Q: What does r2SCAN+rVV10 give for the etch step (*Si)(*SiH)SiF2 + HF(g) + H2O(g) → (*Si)SiF3 + *SiH2 + H2O(g) (HF breaking the Si-Si chain bond, with H2O as the proton's relay; once the site has reacted with 1 HF) on H-covered Si(110) with one adatom bound to each topmost Si (A_cell = 1.25 nm²)?
A: The change in outward dipole moment per cell from the initial surface to the transition state is 0.19 e Å, the Hirshfeld (stockholder) charge of the reacting fluorine atom in the activated complex is -0.18 e, the Hirshfeld (stockholder) charge of the reacting oxygen atom in the activated complex is -0.12 e and the Δμ per cell along the outward normal (final minus initial surface, any gaseous product removed) is -0.10 e Å.

Q: What does r2SCAN+rVV10 give for the etch step (*O)2Si(CH3)2 + HCl(g) → (*O)SiCl(CH3)2 + *OH (HCl breaking the Si-O back bond) on a-SiO2 with Si-CH3 species at an areal density of 4.1 nm⁻² (fourfold-coordinated Si, initially 1.64/1.65 Å from its O neighbors and 1.84/1.85 Å from its C neighbors, 1.65 Å bond dissociates, 1.45 nm² simulation cell) (remark: may include the release of crowding strain; one patch of a glass that a learned potential made; one site of one small amorphous model)?
A: The dipole change Δμ per cell along the outward surface normal (adsorbed-product state minus starting surface) is -0.08 e Å.